DFT results

When tetragonal Mn2Fe3Co5 [No. 123] (under 12 GPa) is calculated with BLYP, the electronic DOS in a window of about ±0.2 eV centered on the Fermi energy is 1.355 states/eV per atom, the near-EF spin polarization is 25.85 % and the highest spin magnetic moment among all atomic sites is 1.772 μ_B.